Calculations on the (0001) surface of LaCo4B (P6/mmm) with DFT-r2SCAN yield a surface energy per unit area of 1.80 J m-2.

Calculations on the orthorhombic KGd(CO3)2 (100) surface (No. 26) with DFT-r2SCAN yield a surface energy per unit area of 0.59 J m-2.

Calculations on the double perovskite Sr2CuTeO6 (301) surface with r2SCAN+U yield a surface energy per unit area of 1.29 J m-2.

With r2SCAN+rVV10, we obtain for the orthorhombic ZrTa2C (041) surface (No. 65) a surface energy per unit area of 2.99 J m-2.

With r2SCAN+rVV10, we obtain for the trigonal In2BiSe (11-22) surface (No. 164) a surface energy per unit area of 0.42 J m-2.

Calculations on the trigonal Ti3NbSn2C2 (10-10) surface (No. 156) with r2SCAN+rVV10 yield a surface energy per unit area of 1.88 J m-2.

With DFT-r2SCAN, we obtain for the (010) surface of Lu11Y12ZrO26(O2)11 (P1) a surface energy per unit area of 1.22 J m-2.

With DFT-r2SCAN, we obtain for the orthorhombic CaSnO3 (014) surface a surface energy per unit area of 1.51 J m-2.